## bare C54-TiSi2(001), F atom (bonded to C, and to Ti of the surface) of intact adsorbed CH3F, coverage 0.64 per nm²
RPBE ΔSCF on r²SCAN+rVV10 geometries results
remark: its lab check passed, but had no case like this; the thin slab distorts; the surface is metastable, as it has a lower form
F 1s core-level binding energy relative to EF (calibrated against one experimental peak): 687.59 eV

## ZrO2(-111) (monoclinic, hydroxylated, bridging OH at 4.5 nm⁻²), F atom (bonded to Si; accepting an H bond from O) of intact adsorbed SiF4, surface coverage 0.75 nm⁻²
PBEsol ΔSCF on r²SCAN+rVV10 geometries results
remark: its lab check passed, but had no case like this; a bond of the surface opens
F 1s core-level binding energy (CLBE, from the surface's pre-adsorption vacuum level, aligned to one measured peak): 690.05 eV

## bare β-Ga2O3(010), F atom (in C4F5; bonded to C; F-C 1.30 Å) of reacted hexafluorobutadiene (split into F (on Ga) and C4F5 (on Ga and O)), coverage 0.73 per nm²
r²SCAN ΔSCF on r²SCAN+rVV10 geometries results
remark: its lab check passed, but had no case like this; the surface is metastable, as it has a lower form; other products may be lower
F 1s core-level binding energy (CLBE, from the surface's pre-adsorption vacuum level, aligned to one measured peak): 693.31 eV

## GaN(10-10), with one F on each top Ga and one H on each top N, surface F atom (bonded to Ga, and to Hf of the adsorbate; level with the adsorbate-free surface's top heavy atom) beside reacted HfCl4 (turned into Cl4FHf (with F from the slab, on F and Ga)), surface coverage 1.01 nm⁻²
HSE06 ΔSCF on r²SCAN+rVV10 geometries results
remark: its lab check passed, but had no case like this; other products may be lower
F 1s core-level binding energy (CLBE, from the surface's pre-adsorption vacuum level, aligned to one measured peak): 691.70 eV

## Ta(110) (clean surface), F atom (in F3Si; bonded to Si, and to Ta of the surface; one of 2 alike) of reacted SiF4 (split into F3Si (on Ta) and F (on Ta)), surface coverage 0.81 nm⁻²
RPBE ΔSCF on r²SCAN+rVV10 geometries results
remark: its lab check passed, but had no case like this; other products may be lower
F 1s core-level binding energy relative to EF (calibrated against one experimental peak): 685.78 eV

## bare Cu(111), F atom (bonded to Si; one of 2 alike) of intact adsorbed SiF2, coverage 1.14 per nm²
r²SCAN ΔSCF on r²SCAN+rVV10 geometries results
remark: its lab check passed, but had no case like this
F 1s core-level binding energy relative to EF (calibrated against one experimental peak): 685.52 eV

## bare β-Si3N4(10-10), F atom (bonded to H, and to Si of the surface) of intact adsorbed HF, coverage 0.76 per nm²
HSE06 ΔSCF on r²SCAN+rVV10 geometries results
remark: its lab check passed, but had no case like this; at best metastable, as a reacted form is lower; less sure, as electrons probably drifted into a level that the hole pulls down
F 1s core-level binding energy (CLBE, from the surface's pre-adsorption vacuum level, aligned to one measured peak): 695.92 eV

## F/AlN(0001) at θ = 0.75 F per surface Al, surface F atom (bonded to Al; 0.1 Å below the adsorbate-free surface's top heavy atom; F-Al 1.67 Å; one of 2 alike) beside intact adsorbed aniline, surface coverage 1.00 nm⁻²
r²SCAN ΔSCF on r²SCAN+rVV10 geometries results
remark: its lab check passed, but had no case like this; the slab has an unscreened polarization field; the slab's own field lowers the top's lines by roughly 0.55 eV against the substrate's; a bond of the surface opens
F 1s core-level binding energy (CLBE, from the surface's pre-adsorption vacuum level, aligned to one measured peak): 690.71 eV

## Ge(100)-(2×1) slab with one OH at the same end of every dimer in a row and one H at the opposite end, F atom (bonded to Ge of the surface; F-surface Ge 1.74 Å) of reacted ClF3 (split into ClF (with no bond to the surface) and 2 × F (on Ge)), surface coverage 0.78 nm⁻²
HSE06 ΔSCF on r²SCAN+rVV10 geometries results
remark: other products may be lower
F 1s core-level binding energy (CLBE, from the surface's pre-adsorption vacuum level, aligned to one measured peak): 688.79 eV

## fluorinated monoclinic HfO2(-111) surface (18.3 F/nm²), F atom (bonded to Mo; F-Mo 1.82 Å; one of 4 alike) of intact adsorbed MoF6, surface coverage 0.76 nm⁻²
PBEsol ΔSCF on r²SCAN+rVV10 geometries results
remark: its lab check passed, but had no case like this; the surface is metastable, as it has a lower form; a bond of the surface opens; less sure, as electrons probably drifted into a level that the hole pulls down
F 1s core-level binding energy (CLBE, from the surface's pre-adsorption vacuum level, aligned to one measured peak): 692.95 eV

## dimer-reconstructed Si0.5Ge0.5(100) bearing OH on Si and H on Ge in all dimers, in an alternating left-right pattern along the row, F atom (bonded to Si of the surface) of reacted XeF2 (split into Xe (with no bond to the surface), F (on Ge) and F (on Si)), surface coverage 0.82 nm⁻²
HSE06 ΔSCF on r²SCAN+rVV10 geometries results
remark: its lab check passed, but had no case like this; one random arrangement of the alloy; other products may be lower
F 1s core-level binding energy (CLBE, from the surface's pre-adsorption vacuum level, aligned to one measured peak): 690.20 eV

## bare InP(110), F atom (bonded to P of the surface) of reacted ClF3 (split into Cl (on In and P), 2 × F (on In) and F (on P)), coverage 0.68 per nm²
r²SCAN ΔSCF on r²SCAN+rVV10 geometries results
remark: its lab check passed, but had no case like this; other products may be lower
F 1s core-level binding energy (CLBE, from the surface's pre-adsorption vacuum level, aligned to one measured peak): 691.25 eV

## chlorine-passivated Si(100)-2×1 surface with a single Cl on every dimer atom, F atom (in F5Ta; bonded to Ta; F-Ta 1.83 Å) of reacted TaF5 (turned into ClF5Ta (with Cl from the slab, on Si)), surface coverage 0.85 nm⁻²
HSE06 ΔSCF on r²SCAN+rVV10 geometries results
remark: its lab check passed, but had no case like this; other products may be lower
F 1s core-level binding energy (CLBE, from the surface's pre-adsorption vacuum level, aligned to one measured peak): 691.91 eV

## Co(0001) (clean surface), F atom (bonded to W, and to Co of the surface; F-W 1.99 Å, F-surface Co 2.09 Å; one of 2 alike) of intact adsorbed WF6, surface coverage 1.19 nm⁻²
PBEsol ΔSCF on r²SCAN+rVV10 geometries results
remark: its lab check passed, but had no case like this; partly dissociated, with a bond stretched by over 18%
F 1s core-level binding energy relative to EF (calibrated against one experimental peak): 684.11 eV

## bare Pd(111), F atom (bonded to 3 Pd of the surface) of the adsorbed product of the step WF6 → WF5* + F*, coverage 0.95 per nm²
RPBE ΔSCF on r²SCAN+rVV10 geometries results
remark: its lab check passed, but had no case like this; the product may have lower forms
F 1s core-level binding energy relative to EF (calibrated against one experimental peak): 682.00 eV

## amorphous Al2O3 surface at a coverage of 7.2 F atoms per nm², F atom (bonded to C; one of 2 alike) of intact adsorbed CF2, surface coverage 0.90 nm⁻²
PBEsol ΔSCF on r²SCAN+rVV10 geometries results
remark: its lab check passed, but had no case like this; one small patch, and a learned potential made the glass; the surface is metastable, as it has a lower form; at best metastable, as a reacted form is lower; less sure, as electrons probably drifted into a level that the hole pulls down
F 1s core-level binding energy (CLBE, from the surface's pre-adsorption vacuum level, aligned to one measured peak): 695.84 eV